Simulation summary

Task: estimate the MS2 result for K2HgO2 (I4/mmm, No. 139) (remark: doubtful: it includes the strain energy of another functional's geometry).
Answer: energy of formation -1.14 eV per atom

Task: estimate the MACE-MPA-0 (machine-learned potential) result for Fe3CoPtNi (Amm2, No. 38).
Answer: energy of formation -0.08 eV per atom

Q: What does MACE-MPA-0 (machine-learned potential) give for BaPb2Zn3O6 (C2, No. 5)?
A: The bulk modulus is 79 GPa.

Task: estimate the HSEsol result for an isolated sheet of WSTe (R3m, No. 160) (2L).
Answer: theoretical band gap 0.58 eV

Task: estimate the DFT-PBEsol result for LaIn3 (111) (Pm-3m, No. 221) (11.1 Å thick).
Answer: work function 3.65 eV

Task: estimate the SevenNet-0 (machine-learned potential) result for ordered PbGe0.5Si0.5O4 (C2/m, No. 12).
Answer: volume 11.6 Å³ per atom

Task: estimate the DFT-PBE result for ordered In0.5Ga0.5P0.5As0.5 (11-20) (R3m, No. 160) (6.2 Å thick).
Answer: mean distance to the nearest neighbour 2.441 Å, distance between the film's outermost nuclei 4.644 Å and shortest distance between two atoms 2.340 Å

Task: estimate the PBE+D3 result for the (110) surface of CuSe (F-43m) (3.8 Å film).
Answer: density of states within about 0.2 eV of the Fermi level 1.064 states/eV per atom